Within RPBE//r²SCAN+rVV10, the reaction Hf(MeCp)2Me(OMe) → Hf(MeCp)2(OMe)* + Me* (Hf(MeCp)2Me(OMe) = methoxo(methyl)bis(methylcyclopentadienyl)hafnium) on bare C54 TiSi2(001) surface (1.57 nm² of surface per supercell) (remark: r2SCAN+rVV10 missed its lab check on barriers; a lower, reacted state exists; the saddle may be that of another motion; the slab has a lower form) is found to have a surface reaction barrier starting from the adsorbed state of 0.47 eV.
Within optB88-vdW//r²SCAN+rVV10, the reaction RuCp2 → C10H9Ru* + H* (by C-H scission; RuCp2 = bis(cyclopentadienyl)ruthenium) on clean iridium (111) surface (1.02 nm² of surface per supercell) (remark: r2SCAN+rVV10 missed its lab check on barriers; a higher saddle may lie on the way; crowded by its periodic images; the adsorbed molecule has a nearly broken bond) is found to have a surface reaction barrier starting from the adsorbed state of 1.48 eV.
The reaction O-H* + MoCl5 → O-MoCl4* + HCl on GaN(0001) slab in which three of every four top gallium atoms carry OH and the fourth carries H2O (1.05 nm² of surface per supercell) was studied in r²SCAN+rVV10 (remark: this method missed its lab check on barriers; a higher saddle may lie on the way; a lower, reacted state exists; includes a surface proton's move; other bonds change too; the polar slab has an unscreened field; the slab has a lower form), where its surface reaction barrier starting from the adsorbed state equals 1.18 eV.
Within optB88-vdW//r²SCAN+rVV10, the reaction MoCl5 → MoCl4* + Cl* at a full inhibitor layer of butanethiol (bound by BuSH → C4H9S* + ½ H2; 6.1 per nm²) on bare Co(0001) (1.47 nm² cell) (remark: not checked against measurements; a surface atom is drawn up, over an unknown barrier; from a constrained structure, not a true saddle; the adsorbed precursor is ionized, so this holds only at about one per cell) is found to have a surface reaction barrier starting from the adsorbed state of 3.13 eV.
The reaction MoO2(acac)2 → MoO2(acac)* + acac* (MoO2(acac)2 = bis(acetylacetonato)dioxomolybdenum) on clean ruthenium (0001) surface (1.57 nm² of surface per supercell) was studied in RPBE//r²SCAN+rVV10 (remark: r2SCAN+rVV10 missed its lab check on barriers; a bond of the adsorbed molecule is much longer than in the gas; a higher saddle may lie on the way; an unconfirmed saddle), where its surface reaction barrier starting from the adsorbed state equals 0.50 eV.
Within r²SCAN+rVV10, the reaction Ru(tmm)(CO)3 → Ru(tmm)(CO)2* + CO* (Ru(tmm)(CO)3 = tricarbonyl(trimethylenemethane)ruthenium) at a full inhibitor layer of diethyl disulfide (bound by Et2S2 → 2 C2H5S*; 2.8 per nm²) on bare TiN(100) (1.78 nm² cell) (remark: not checked against measurements; its electronic state is in doubt) is found to have a surface reaction barrier starting from the adsorbed state of 2.46 eV.
Within r²SCAN+rVV10, the reaction N-H* + Si(NCO)4 → N-Si(NCO)3* + HNCO on a-Si3N4 with 4.3 NH2/nm² and 4.3 NH/nm² (1.16 nm² of surface per supercell) (remark: this method missed its lab check on barriers; its edge-sharing tetrahedra may be unusually reactive; one patch of a glass that a learned potential made; the slab has a lower form) is found to have a surface reaction barrier starting from the adsorbed state of 0.42 eV and an E_TS relative to the separated reactants of -0.56 eV.
The reaction Ru(acac)(CO)2* + H2 → RuH(CO)2* + Hacac on amorphous SiO2 with 4.1 OH per nm², carrying the product of O-H* + Ru(acac)2(CO)2 → O-Ru(acac)(CO)2* + Hacac (1.45 nm² of surface per supercell) was studied in HSE06-D3(BJ)//r²SCAN+rVV10 (remark: not checked against measurements; one patch of a glass that a learned potential made; the precursor's own reaction is doubtful; the slab has a lower form), where its surface reaction barrier starting from the adsorbed state equals 0.85 eV, its E_TS relative to the separated reactants equals 0.16 eV, its energy change of reaction from isolated reactants to adsorbed products equals -1.10 eV, its ΔE_rxn (separated reactants → separated products) equals 0.59 eV, its ΔE_rxn (separated reactants → separated products, surface annealed) equals 0.40 eV and its energy of desorption of the volatile product equals 1.69 eV.
Within optB88-vdW//r²SCAN+rVV10, the reaction OctPO3H2 → C8H18O3P* + H* (by O-H scission; OctPO3H2 = octylphosphonic acid) on amorphous HfO2 surface bearing 6.7 OH groups per nm² (2.39 nm² of surface per supercell) (remark: r2SCAN+rVV10 missed its lab check on barriers; a lower path may exist; one patch of a glass that a learned potential made) is found to have a surface reaction barrier starting from the adsorbed state of 0.05 eV and an E_TS relative to the separated reactants of -2.32 eV.
Within r²SCAN+rVV10, the reaction C3H7O* → C3H7* + O* at a full inhibitor layer of isopropanol (bound by iPrOH → C3H7O* + ½ H2; 3.4 per nm²) on bare Cu(111) (1.48 nm² cell) (remark: this method missed its lab check on layers' densities and losses) is found to have an activation barrier of 1.94 eV.
Within HSE06-D3(BJ)//r²SCAN+rVV10, the reaction Ru(cymene)(chd) → Ru(cymene)* + chd (Ru(cymene)(chd) = (1,3-cyclohexadiene)(p-cymene)ruthenium) on amorphous Ta2O5 with 4.7 OH per nm² (1.27 nm² cell) (remark: r2SCAN+rVV10 missed its lab check on barriers; a lower path may exist; its electronic state is in doubt; one patch of a glass that a learned potential made; the slab has a lower form) is found to have a surface reaction barrier starting from the adsorbed state of 2.83 eV and an E_TS relative to the separated reactants of 1.11 eV.
The reaction [C4H9S]* + Ru(EtCp)2 → EtCp* + [C4H9S]Ru(EtCp) (Ru(EtCp)2 = bis(ethylcyclopentadienyl)ruthenium) at a full inhibitor layer of butanethiol (bound by BuSH + OH* → C4H9S* + H2O; 5.8 per nm²) on hydroxylated hexagonal La2O3(0001) (10.0 OH/nm²) (1.20 nm² of surface per supercell) was studied in r²SCAN+rVV10 (remark: not checked against measurements; crowded by its periodic images; from a constrained structure, not a true saddle; the slab has a lower form; the surface has many forms, and lower ones may exist), where its surface reaction barrier starting from the adsorbed state equals 10.59 eV.
Within optB88-vdW//r²SCAN+rVV10, the reaction Ru(PhEt)(Et-chd) → Ru(PhEt)* + Et-chd (Ru(PhEt)(Et-chd) = (1-ethyl-1,4-cyclohexadiene)(ethylbenzene)ruthenium) on bare amorphous Al2O3 (1.11 nm² cell) (remark: r2SCAN+rVV10 missed its lab check on barriers; a higher saddle may lie on the way; a lower path may exist; crowded by its periodic images; includes a rearrangement of the surface; one patch of a glass that a learned potential made; the saddle may be that of another motion) is found to have a surface reaction barrier starting from the adsorbed state of 1.82 eV.
The reaction Si-H* + MoF6 → Si-MoF5* + HF on Si0.5Ge0.5(100)-(2×1), with one H on each dimer atom (1.22 nm² cell) was studied in r²SCAN+rVV10 (remark: this method missed its lab check on barriers; a higher saddle may lie on the way; a structure isn't fully relaxed; an electron probably moves on adsorption; one random arrangement of the alloy), where its surface reaction barrier starting from the adsorbed state equals 1.11 eV.
Within optB88-vdW//r²SCAN+rVV10, the reaction O-H* + MoCl5 → O-MoCl4* + HCl on (OH + H)/Si(100)-(2×1) (1 OH and 1 H per dimer, all OH on the same side of the row) (1.18 nm² of surface per supercell) (remark: r2SCAN+rVV10 missed its lab check on barriers; a lower, reacted state exists; includes a surface proton's move; other bonds change too) is found to have a surface reaction barrier starting from the adsorbed state of 0.69 eV.
Within rev-vdW-DF2//r²SCAN+rVV10, the reaction HfCp2Me2 → HfC6H8* + C5H5* + CH3* (in which further bonds part too; HfCp2Me2 = bis(cyclopentadienyl)dimethylhafnium) on clean molybdenum (110) surface (1.12 nm² of surface per supercell) (remark: r2SCAN+rVV10 missed its lab check on barriers; a higher saddle may lie on the way; other bonds change too; the adsorbed molecule has a nearly broken bond; the saddle covers only part of the step) is found to have a surface reaction barrier starting from the adsorbed state of 0.14 eV.
Within rev-vdW-DF2//r²SCAN+rVV10, the reaction Hf(NEtMe)4 → C12H31HfN4* + H* (by C-H scission; Hf(NEtMe)4 = tetrakis(ethylmethylamido)hafnium) on pristine (110) surface of NiAl (0.92 nm² of surface per supercell) (remark: r2SCAN+rVV10 missed its lab check on barriers; crowded by its periodic images) is found to have a surface reaction barrier starting from the adsorbed state of 0.85 eV and an E_TS relative to the separated reactants of -1.12 eV.
Within rev-vdW-DF2//r²SCAN+rVV10, the reaction C6H5S* + H2 → PhSH + H* at a full inhibitor layer of benzenethiol (bound by PhSH → C6H5S* + ½ H2; 2.0 per nm²) on clean tungsten (110) surface (1.48 nm² of surface per supercell) (remark: r2SCAN+rVV10 missed its lab check on layers' densities and losses; a lower path may exist; the products lie above the transition state) is found to have a surface reaction barrier starting from the adsorbed state of 1.02 eV, an E_TS relative to the separated reactants of 0.96 eV and a largest E_a from a path minimum of 2.02 eV.
Within RPBE//r²SCAN+rVV10, the reaction HfCp2Cl2 → C10H9Cl2Hf* + H* (by C-H scission, with the H going to the surface's N; HfCp2Cl2 = dichlorobis(cyclopentadienyl)hafnium) on bare cubic TaN(100), distorted (1.54 nm² of surface per supercell) (remark: r2SCAN+rVV10 missed its lab check on barriers; a structure isn't fully relaxed; its electronic state is in doubt; the ideal slab's distortion is peculiar to this cell) is found to have a surface reaction barrier starting from the adsorbed state of 0.83 eV and an E_TS relative to the separated reactants of 0.76 eV.
Within r²SCAN+rVV10, the reaction Mo(CO)3(cht·H)* + H2 → Mo(CO)2(cht·H)(H2)* + CO on amorphous TiO2 with 4.1 OH per nm², carrying the product of O-H* + Mo(cht)(CO)3 → O-Mo(CO)3(cht·H)* (1.46 nm² cell) (remark: not checked against measurements; a lower path may exist; one patch of a glass that a learned potential made; the ligand could probably leave far faster unaided) is found to have a surface reaction barrier starting from the adsorbed state of 0.98 eV and an E_TS relative to the separated reactants of 0.84 eV.
Within optB88-vdW//r²SCAN+rVV10, the reaction C5H7O2* + H* → Hacac at a full inhibitor layer of acetylacetone (enol) (bound by Hacac + OH* → C5H7O2* + H2O; 2.5 per nm²) on model Ru native oxide: disordered RuO2 overlayer on Ru(0001), 3.8 OH per nm² (1.57 nm² of surface per supercell) (remark: r2SCAN+rVV10 missed its lab check on layers' densities and losses; a higher saddle may lie on the way; a structure isn't fully relaxed; its electronic state is in doubt; one patch of a glass that a learned potential made; other bonds change too) is found to have an activation barrier of 2.38 eV.
Within HSE06-D3(BJ)//r²SCAN+rVV10, the reaction RuCpEt(CO)2 → Ru(C5H5)(CO)2* + Et* (RuCpEt(CO)2 = dicarbonyl(cyclopentadienyl)(ethyl)ruthenium) on wurtzite-structure (B4) CoO(0001) with 5.7 bridging OH per nm², standing in for the native oxide of cobalt (1.40 nm² of surface per supercell) (remark: r2SCAN+rVV10 missed its lab check on barriers; a lower path may exist; the saddle may be that of another motion) is found to have a surface reaction barrier starting from the adsorbed state of 2.23 eV and an E_TS relative to the separated reactants of 1.40 eV.
The reaction MoH2(C5H5)* + H2 → MoH3* + CpH on hydroxylated monoclinic ZrO2(-111), with 4.5 bridging OH per nm², carrying the product of O-H* + MoCp2H2 → O-MoH2(C5H5)* + CpH (1.33 nm² of surface per supercell) was studied in ωB97M-V//r²SCAN+rVV10 (remark: not checked against measurements; the saddle covers only part of the step), where its surface reaction barrier starting from the adsorbed state equals 0.81 eV, its E_TS relative to the separated reactants equals 0.62 eV and its largest E_a from a path minimum equals 0.77 eV.
Within optB88-vdW//r²SCAN+rVV10, the reaction Ru(C5H5)(CO)2* + H2 → RuH(C5H5)(CO)2* + H* (with that H on an atom that held the fragment, and then RuC7H6O2 leaves to the gas) on amorphous WO3 with 4.1 OH per nm² (a model of tungsten's native oxide), carrying the product of O-H* + RuCpEt(CO)2 → O-Ru(C5H5)(CO)2* + C2H6 (1.46 nm² of surface per supercell) (remark: not checked against measurements; one patch of a glass that a learned potential made; the precursor's own reaction is doubtful) is found to have a surface reaction barrier starting from the adsorbed state of 1.16 eV, an E_TS relative to the separated reactants of 1.04 eV, a reaction energy from the separated reactants to the adsorbed products, with the surface annealed of -0.12 eV, a ΔE_rxn (separated reactants → separated products, surface annealed) of 0.88 eV and an energy of desorption of the volatile product of 1.00 eV.
Within optB88-vdW//r²SCAN+rVV10, the reaction Ru(cymene)(chd) → Ru(cymene)* + chd (Ru(cymene)(chd) = (1,3-cyclohexadiene)(p-cymene)ruthenium) on amorphous MoO3 surface bearing 4.1 OH groups per square nanometer, a model of the native oxide on Mo metal (1.46 nm² of surface per supercell) (remark: r2SCAN+rVV10 missed its lab check on barriers; a lower path may exist; from a constrained structure, not a true saddle; its electronic state is in doubt; one patch of a glass that a learned potential made) is found to have a surface reaction barrier starting from the adsorbed state of 1.45 eV and an E_TS relative to the separated reactants of -0.68 eV.
The reaction MoCl5 → MoCl3* + Cl* + Cl* (in which further bonds part too) on hydroxylated wurtzite ZnO(0001) (5.6 bridging OH/nm²) (1.08 nm² of surface per supercell) was studied in optB88-vdW//r²SCAN+rVV10 (remark: r2SCAN+rVV10 missed its lab check on barriers; a lower path may exist; includes a rearrangement of the surface; other bonds change too; the polar slab has an unscreened field), where its surface reaction barrier starting from the adsorbed state equals 0.55 eV.
The reaction HfCl4 → HfCl3* + Cl* on bare β-Mo2N(001) (1.44 nm² of surface per supercell) was studied in rev-vdW-DF2//r²SCAN+rVV10 (remark: r2SCAN+rVV10 missed its lab check on barriers; its electronic state is in doubt; r2SCAN+rVV10's magnetism here may be an artefact; the slab has a lower form), where its surface reaction barrier starting from the adsorbed state equals 0.84 eV and its E_TS relative to the separated reactants equals -2.69 eV.
The reaction Ru(PhEt)* + H2 → RuH(PhEt·H)* on AlN(0001), with NH2 on three in four of the top Al atoms and NH3 on the rest, carrying the product of Ru(PhEt)(Et-chd) → Ru(PhEt)* + Et-chd (1.00 nm² of surface per supercell) was studied in rev-vdW-DF2//r²SCAN+rVV10 (remark: not checked against measurements; a higher saddle may lie on the way; a lower path may exist; a structure isn't fully relaxed; includes a rearrangement of the surface; the polar slab has an unscreened field; the precursor's own reaction is doubtful), where its surface reaction barrier starting from the adsorbed state equals 0.95 eV.